Calculations on the reaction cyclo[CCCHCHCH]* → CCHCHCHC* on Si-terminated Mo3Si(110) with rev-vdW-DF2 (remark: not checked against measurements) yield a ΔE_r (each adsorbed species calculated separately) of 0.19 eV.
With r²SCAN, we obtain for a free-standing 0.39 nm thick (001) film of MoSi2 (space group I4/mmm) (3 atomic layers, both faces Si-terminated and cut 1.29 Å above the next Mo layer, 300 K, current along [110]) (remark: not checked against measurements; the relaxation wasn't fully converged; magnetic here, unlike the bulk, perhaps spuriously; functionals differ widely on its moments) a Sharvin conductance per unit width of 5.22 G₀/nm, a Sharvin conductance per unit area of 1.03 ×10¹⁵ S/m², a ballistic conductance per unit area normalised by its bulk value of 9.19, a conductivity ratio σ/σ_bulk assuming equal, constant relaxation times of 9.64 and a majority-spin ballistic conductance fraction G_maj/(G_maj + G_min) of 38 %.
Calculations on the gas-phase reaction TaCl4(NHMe) → TaCl4 + NHMe with ωB97M-V//PBE0-D3(BJ) (remark: not checked against measurements) yield a bond-breaking enthalpy at 298 K of 319.1 kJ/mol, a reaction Gibbs free energy at 298 K and 1 bar of 268 kJ/mol, a reaction Gibbs free energy at 500 K and 1 bar of 232 kJ/mol and a reaction Gibbs free energy at 700 K and 1 bar of 197 kJ/mol.
With r2SCAN+rVV10, we obtain for a normal In-O bond near the amorphous SiO2/amorphous InGaZnO4 interface (model 2) (0.4 Å into the amorphous SiO2 from interface 1, total charge 0, reaction: In-O + H2O → In-OH + H-O) (remark: one path at one site in one model; the bonds that change differ from those named; an end point may not be fully relaxed; the path dips below its end; not checked against measurements) a formation energy of the final state from the neutral site and gas-phase H2O of 1.35 eV.
With r2SCAN+rVV10, we obtain for benzotriazole adsorbed on Mo(110), with half a layer of O in threefold hollows (2×1) (molecularly adsorbed at 0.89 per nm²) a total Bader charge summed over the adsorbate atoms, net of nuclear charge of -0.23 e and a work function change upon adsorption of -1.40 eV.
With r2SCAN ΔSCF, we obtain for an O atom (neighbours Ga at 1.83 Å (which has 4 O), Zn at 1.94 Å (4 O), In at 2.18 Å (5 O)) in a-InGaZnO (In:Ga:Zn = 1:3:6) (quenched sample no. 3, free of defects) (remark: not checked against measurements; a learned potential made the glass) an O 1s core-level binding energy shift relative to the O average in the defect-free film of -0.14 eV.
Calculations on a bilayer of GaSe-type Ga2SSe (Se-Ga-Ga-S from the bottom) on H-MoTe2 in AbA CaaC stacking (sites lettered from the bottom, anions in capitals, strained to a common lattice) with HSE06-D3(BJ) on r2SCAN+rVV10 geometries (remark: not checked against measurements; sensitive to the layer spacing, which this method didn't relax) yield an energy relative to AbA BccB stacking of 13.17 meV per unit cell.
With transition-state theory on rev-vdW-DF2//r2SCAN+rVV10, we obtain for the reaction NH2* + BuPO3H2 → O2P(OH)Bu* + NH3 (BuPO3H2 = butylphosphonic acid) on AlN(0001) with 75% of the surface Al atoms bearing NH2 and 25% bearing NH3 (1.00 nm² supercell, gas pressure 10 Pa) (remark: this method missed its lab check on sticking probabilities; a higher saddle may lie on the way; the polar slab has an unscreened field; with estimated vibrations) a log10 k_fwd (k_fwd in s⁻¹, adsorbed reactant) at 250 °C of -16.8.
Calculations on the reaction BCl3(g) + H* → BCl2* + HCl(g) (exchange with a surface group; the two bonds swap partners) at a surface Si atom on H-terminated Si(110) (cell cross-section 1.25 nm² parallel to the surface) with r2SCAN+rVV10 yield a product-state bond length of the newly formed B–Si bond of 2.03 Å.
With ωB97X-D3(BJ), we obtain for gaseous Ni(NH2)⁺ (triplet, cation of: amidonickel) a Hirshfeld charge of the nickel atom of 0.77 e, a Hirshfeld charge of the amido ligand of 0.23 e, an unpaired spin population on nickel from Hirshfeld analysis of 1.31 and a Hirshfeld spin population ρ_s(amido) of 0.69.
With transition-state theory on optB88-vdW//r2SCAN+rVV10, we obtain for the reaction O-H* + Ru(EtCp)2 → O-Ru(EtCp)* + EtCpH (Ru(EtCp)2 = bis(ethylcyclopentadienyl)ruthenium) at a full inhibitor layer of trimethoxy(phenyl)silane (bound by SiPh(OMe)3 + H* → SiC8H11O2* + CH4O; 2.1 per nm²), less one molecule per cell, on amorphous SiO2 surface with an OH density of 4.1 nm⁻² (1.45 nm² supercell, gas pressure 10 Pa) (remark: not checked against measurements; one patch of a glass that a learned potential made; the product can fall back, so it assumes a further step that takes 1 s; the reference layer relaxed to a lower form; the slab has a lower form; with estimated vibrations) a log10 of the site-normalized net reaction rate in s⁻¹ at 150 °C, with competing channels neglected of -13.4, a log10 of the site-normalized net reaction rate in s⁻¹ at 250 °C, with competing channels neglected of -13.5 and a log10 of the site-normalized net reaction rate in s⁻¹ at 350 °C, with competing channels neglected of -12.8.
Calculations on the reaction TiHF* → TiH* + F* on N/Ti-terminated TiN(100) with optB88-vdW//rev-vdW-DF2 (remark: this method puts whole depositions too far uphill) yield a ΔE_r (each adsorbed species calculated separately) of 1.46 eV.
With PBEsol (partly with r2SCAN force constants) + T-matrix and Boltzmann transport, we obtain for a Pd(Si) center in 3C-SiC (+2 charge state, excluding phonon scattering by free carriers) (remark: the same calculation in r2SCAN missed its lab check on dopants that give free carriers; the defect's scattering is probably a little low; may not be converged in the phonon mesh; from a small supercell, whose images affect the defect strongly) a lattice thermal conductivity κ_L (300 K, 1e17 defects/cm³) of 478 W/m-K, a κ_ph (T = 300 K, n_def = 1 × 10¹⁸ cm⁻³) of 449 W/m-K, a 300 K lattice thermal conductivity at a defect density of 1E19 cm-3 of 358 W/m-K and a 300 K lattice thermal conductivity at a defect density of 1E20 cm-3 of 187 W/m-K.
Calculations on the intermediate in the aqueous cleavage of the Si-C bond of Si(OH)3-CH2SiH3 (a cluster model of SiC or SiCO) by OH⁻ (4 further explicit waters, etchant at 1 mol/L, associative path; at this point: adduct) with B3LYP-D4/C-PCM yield a Si–C distance to the leaving group of 1.893 Å.
Calculations on gaseous BH(NH3)⁻ (doublet, in loosely held pieces, anion of: amminehydridoboron) with ωB97X-D3(BJ) (remark: the ion is at best metastable) yield a zero-point energy E_ZP of 1.131 eV, a lowest harmonic wavenumber ν̃_min of 146 1/cm and a highest harmonic frequency ω_max of 3594 1/cm.
Calculations on an O atom (bonded to 4 In; 3.02 Å from the defect) at an O vacancy (charge +2; the missing O was bonded to 4 In; nearest metals In at 2.3 Å, In at 2.4 Å, In at 2.4 Å, In at 2.8 Å and In at 3.4 Å) in amorphous In-Ga-Zn oxide (In:Ga:Zn = 10:1:1) with HSE06 on r2SCAN geometries (remark: such values missed their lab check; a learned potential made the glass) yield a C_Q(¹⁷O) of 1.82 MHz.